According to r2SCAN meta-GGA, AuCu6Pd5 (Immm) has an average QTAIM charge of Pd of -0.25 e, an average QTAIM charge of Cu of 0.27 e and an average QTAIM charge of Au of -0.38 e. At the r²SCAN+rVV10 level, Co(BrO4)2·6H2O (P-3m1) shows an average QTAIM charge of Co of 1.49 e, an average QTAIM charge of H of 0.63 e, an average QTAIM charge of Br of 2.81 e and an average QTAIM charge of O of -1.05 e. At the r2SCAN meta-GGA level, HfRhSn (F-43m) shows an average QTAIM charge of Hf of 1.72 e, an average QTAIM charge of Rh of -1.63 e and an average QTAIM charge of Sn of -0.09 e. According to r2SCAN meta-GGA, CuZnCr4Se8 (F-43m) has an average QTAIM charge of Cu of 0.50 e, an average QTAIM charge of Zn of 0.84 e, an average QTAIM charge of Cr of 1.26 e and an average QTAIM charge of Se of -0.80 e. According to r²SCAN+rVV10, Cl3Sc (R-3) has an average QTAIM charge of Sc of 2.01 e and an average QTAIM charge of Cl of -0.67 e. At the r2SCAN meta-GGA level, TiZr2 (Pnma) shows an average QTAIM charge of Zr of 0.22 e and an average QTAIM charge of Ti of -0.44 e. According to r2SCAN meta-GGA, AuCoLa2 (Amm2) has an average QTAIM charge of La of 1.19 e, an average QTAIM charge of Co of -0.92 e and an average QTAIM charge of Au of -1.46 e. At the r2SCAN meta-GGA level, Mg2SiS4 (I-42m) shows an average QTAIM charge of Mg of 1.68 e, an average QTAIM charge of Si of 2.72 e and an average QTAIM charge of S of -1.52 e.